Computed values

Calculations on trigonal BaLaLiO6W (P31c) with HSE06 yield a theoretical direct band gap of 5.00 eV, a density of 6.69 g/cm³ and an energy relative to competing phases of 51 meV/atom.

With HSE06, we obtain for rhombohedral Au2Se7Sr8 (R-3m) a theoretical direct band gap of 1.64 eV and a theoretical SOC-corrected band gap of 0.76 eV.

Calculations on Sr6Cd2As2S5 (R-3m) with HSE06 yield a theoretical direct band gap of 1.94 eV.

Calculations on orthorhombic BaCaCuH5 (Ama2) with HSE06 yield a theoretical direct band gap of 3.18 eV and a theoretical SOC-corrected band gap of 3.03 eV.